{"compound": "C12H16N2O12", "space_group": "P-1", "method": "r2SCAN+rVV10", "shear modulus μ [GPa]": 10.6, "Young's modulus [GPa]": 27.5, "Poisson ratio": 0.29, "density ρ [g/cc]": 1.75, "bulk modulus [GPa]": 17.7, "A^U": 10}
{"compound": "β-CdP2", "method": "r²SCAN", "electric field gradient V_zz at Cd [×10²¹ V/m²]": -4.82, "EFG asymmetry parameter η at the Cd site": 0.49}
{"compound": "Sc3RuGaAl2Ge2", "space_group": "Amm2", "method": "r²SCAN", "per-atom electron population of the occupied Sc(3d) states": 1.8, "normalized first moment of the occupied Sc 3d projected density of states about E_F [eV]": -2.15, "per-atom electron population of the occupied Ru(4d) states": 7.6, "normalized first moment of the occupied Ru 4d projected density of states about E_F [eV]": -2.16, "per-atom electron population of the occupied Ga(4s) states": 1.1, "normalized first moment of the occupied Ga 4s projected density of states about E_F [eV]": -7.09}
{"compound": "jeppeite (K2Ti6O13)", "method": "r2SCAN shifted to the HSE06 gap", "direct absorption edge (α = 1 μm⁻¹) [eV]": 4.56, "calculated absorption edge offset above E_g [eV]": 0.07, "direct absorption edge (α = 10 μm⁻¹) [eV]": 4.72, "α at 589 nm (direct transitions only) [per μm]": 0.00, "photovoltaic efficiency limit of a 0.5 μm film from direct optical transitions [%]": 0.0}
{"compound": "Sr2MgRh4Sb3", "space_group": "P-4m2", "method": "r²SCAN", "energy width ΔE of the hyperbolic window [eV]": 0.00, "average interband ε₂ between 800 and 2500 nm": 30}
{"compound": "NiS6F2", "space_group": "C2/m", "method": "r2SCAN+rVV10 shifted to the HSE06 gap", "long-wavelength refractive index": 2.26, "high-frequency dielectric constant ε_∞": 5.12, "n(589 nm)": 2.37, "optical anisotropy Δn in the long-wavelength limit": 0.543, "birefringence at 589 nm": 0.612, "V-number": 14}
{"compound": "Na2Ga2Te3", "space_group": "C2/m", "method": "r2SCAN+rVV10", "energy above hull (E_hull) [meV/atom]": 0.0, "cohesion energy [eV atom⁻¹]": 3.01, "density ρ [g/cc]": 4.61, "formation energy with SOC [eV atom⁻¹]": -0.741}
{"compound": "ZrSnSe3S", "space_group": "Pmn21", "method": "r2SCAN+rVV10", "perceptual lightness L*": 62, "a* value": 1, "b* coordinate in CIELAB colour space": 4, "CIELAB chroma": 4}
{"compound": "CuSeS", "space_group": "Pmn21", "method": "r²SCAN", "interband ε_2 at 3 eV": 8.9, "interband ε_2 at 5 eV": 6.4}
{"compound": "LiTa2SbO8", "space_group": "Cmmm", "method": "r²SCAN", "n-type DOS effective mass [m_e]": 0.98, "N_c at 300 K [cm⁻³]": 2.4e+19, "energy separation to the next conduction band [eV]": 1.60, "hole eff. mass [m_e]": 1.9, "hole DOS mass m_dh [m_e]": 1.8, "effective density of states for holes at T = 300 K [cm⁻³]": 6.3e+19}
{"compound": "Ta4BC", "space_group": "P2/m", "method": "r²SCAN", "calculated band-gap energy [eV]": 0.00}
{"compound": "Ir2Zn6Ga", "space_group": "C2/m", "method": "r²SCAN", "orbital-resolved DOS at E_F for Ir 5d (eV⁻¹ per Ir atom)": 0.49, "orbital-resolved DOS at E_F for Zn 3d (eV⁻¹ per Zn atom)": 0.009, "orbital-resolved DOS at E_F for Ga 4s (eV⁻¹ per Ga atom)": 0.078, "orbital-resolved DOS at E_F for Ga 4p (eV⁻¹ per Ga atom)": 0.26}